First-principles data

Compound, Case, Theory, Remark, Result
bare Ir(111), "ordered monolayer of the thiol C12H10S (R-SH → RS* + ½ H2, R = biphenyl-4-yl), 3.93 molecules per nm², 2 per cell", BEEF-vdW on rev-vdW-DF2 geometries, not checked against measurements; a thicker slab probably binds a little more strongly, SAM formation energy per molecule vs the unfunctionalized surface and gas-phase precursor (negative if exothermic) -1.65 eV
uncoated rutile-phase TiO2(110), "ordered monolayer of the sulfonic acid C18H38O3S (R-SO3H → RSO3* + H*, R = octadecyl, H* on a surface anion), areal density 3.49 nm⁻², 2-molecule supercell", rev-vdW-DF2, not checked against measurements; sensitive to the slab's thickness, SAM formation energy per molecule vs the unfunctionalized surface and gas-phase precursor (negative if exothermic) -3.28 eV; SAM formation energy per area vs the unfunctionalized surface and gas-phase precursor (favorable when negative) -11.4 eV/nm²
clean Ag(111), "ordered monolayer of the carboxylic acid C3H6O2 (R-COOH → RCOO* + ½ H2, R = ethyl), areal density 4.63 nm⁻², 1-molecule supercell", optB88-vdW on rev-vdW-DF2 geometries, not checked against measurements, SAM formation energy per molecule vs the unfunctionalized surface and gas-phase precursor (negative if exothermic) -0.57 eV
hydroxylated α-Al2O3(0001) slab with 15.3 bridging OH per nm² of surface, "ordered monolayer of the silanetriol C6H3F5O3Si (O-H* + R-Si(OH)3 → O-Si(OH)2R* + H2O, R = pentafluorophenyl), areal density 2.56 nm⁻², 1-molecule supercell", BEEF-vdW on rev-vdW-DF2 geometries, not checked against measurements; the silanes aren't cross-linked, SAM formation energy per molecule vs the unfunctionalized surface and gas-phase precursor (negative if exothermic) -0.10 eV
bare Al(111), "ordered monolayer of the alcohol C12H26O (R-OH → RO* + ½ H2, R = dodecyl), 4.84 molecules per nm², 1 per cell", r2SCAN+rVV10 on rev-vdW-DF2 geometries, not checked against measurements; a thicker slab binds a little more weakly, SAM formation energy per molecule vs the unfunctionalized surface and gas-phase precursor (negative if exothermic) -1.98 eV
"bare tetragonal SrTiO3(001), SrO-ended", "ordered monolayer of the sulfonic acid C4H10O3S (R-SO3H → RSO3* + H*, R = butyl, H* on a surface anion), 4.95 molecules per nm², 3 per cell", rev-vdW-DF2, not checked against measurements, SAM formation energy per molecule vs the unfunctionalized surface and gas-phase precursor (negative if exothermic) -2.69 eV; SAM formation energy per area vs the unfunctionalized surface and gas-phase precursor (favorable when negative) -13.3 eV/nm²
bare (110)-oriented RuAl surface, "ordered monolayer of the phosphonic acid C6H6F9O3P (R-PO(OH)2 → RPO3H* + ½ H2, R = 1H,1H,2H,2H-perfluorohexyl), areal density 2.28 nm⁻², 2-molecule supercell", rev-vdW-DF2, not checked against measurements; r2SCAN+rVV10's magnetism here may be an artefact, SAM formation energy per molecule vs the unfunctionalized surface and gas-phase precursor (negative if exothermic) -2.32 eV; SAM formation energy per area vs the unfunctionalized surface and gas-phase precursor (favorable when negative) -5.3 eV/nm²; work function of the bare surface 4.95 eV
bare rutile SnO2(110), "ordered monolayer of the thiol C7H8S (R-SH → RS* + H*, R = benzyl, H* on a surface anion), 4.66 molecules per nm², 2 per cell", r2SCAN+rVV10 on rev-vdW-DF2 geometries, not checked against measurements; sensitive to the slab's thickness, SAM formation energy per molecule vs the unfunctionalized surface and gas-phase precursor (negative if exothermic) -1.82 eV
clean Mo(110), "ordered monolayer of the alcohol C8H18O (R-OH → RO* + ½ H2, R = octyl), areal density 4.09 nm⁻², 2-molecule supercell", optB88-vdW on rev-vdW-DF2 geometries, not checked against measurements, SAM formation energy per molecule vs the unfunctionalized surface and gas-phase precursor (negative if exothermic) -2.59 eV
clean Co(0001), "ordered monolayer of the carboxylic acid C19H38O2 (R-COOH → RCOO* + ½ H2, R = octadecyl), areal density 4.76 nm⁻², 1-molecule supercell", optB88-vdW on rev-vdW-DF2 geometries, not checked against measurements, SAM formation energy per molecule vs the unfunctionalized surface and gas-phase precursor (negative if exothermic) -3.22 eV
bare W(110), "ordered monolayer of the carboxylic acid C8H8O2 (R-COOH → RCOO* + ½ H2, R = benzyl), 4.72 molecules per nm², 2 per cell", BEEF-vdW on rev-vdW-DF2 geometries, "not checked against measurements; a carboxylate has bent over, and binds through its carbon too", SAM formation energy per molecule vs the unfunctionalized surface and gas-phase precursor (negative if exothermic) -1.97 eV
bare β-Ga2O3(010), "ordered monolayer of the carboxylic acid C5H10O2 (R-COOH → RCOO* + H*, R = butyl, H* on a surface anion), 4.37 molecules per nm², 3 per cell", r2SCAN+rVV10 on rev-vdW-DF2 geometries, "not checked against measurements; the uncoated surface has a lower, rebuilt form", SAM formation energy per molecule vs the unfunctionalized surface and gas-phase precursor (negative if exothermic) -2.92 eV
bare Ti(0001), "ordered monolayer of the amine C12H27N (R-NH2 → RNH2*, R = dodecyl), 5.39 molecules per nm², 2 per cell", BEEF-vdW on rev-vdW-DF2 geometries, "not checked against measurements; r2SCAN+rVV10's magnetism here may be an artefact; without spin, though the layer may be magnetic", SAM formation energy per molecule vs the unfunctionalized surface and gas-phase precursor (negative if exothermic) -1.30 eV
bare ZnO(10-10) in the wurtzite structure, "ordered monolayer of the amine C8H19N (R-NH2 → RNH2*, R = octyl), areal density 2.98 nm⁻², 1-molecule supercell", rev-vdW-DF2, not checked against measurements, SAM formation energy per molecule vs the unfunctionalized surface and gas-phase precursor (negative if exothermic) -2.07 eV; SAM formation energy per area vs the unfunctionalized surface and gas-phase precursor (favorable when negative) -6.2 eV/nm²
"bare CoSi2(111), ending in a Si-Co-Si trilayer", "ordered monolayer of the amine C18H39N (R-NH2 → RNH2*, R = octadecyl), 5.47 molecules per nm², 2 per cell", rev-vdW-DF2, not checked against measurements; not every molecule is bonded to the surface, SAM formation energy per molecule vs the unfunctionalized surface and gas-phase precursor (negative if exothermic) -0.91 eV; SAM formation energy per area vs the unfunctionalized surface and gas-phase precursor (favorable when negative) -5.0 eV/nm²
uncoated rutile-phase GeO2(110), "ordered monolayer of the phosphonic acid C12H27O3P (R-PO(OH)2 → RPO3H* + H*, R = dodecyl, H* on a surface anion), areal density 4.2 nm⁻², 3-molecule supercell", BEEF-vdW on rev-vdW-DF2 geometries, "not checked against measurements; sensitive to the slab's thickness; not every molecule is bonded to the surface; a proton has passed between the heads, so the equation gives their average form", SAM formation energy per molecule vs the unfunctionalized surface and gas-phase precursor (negative if exothermic) -2.51 eV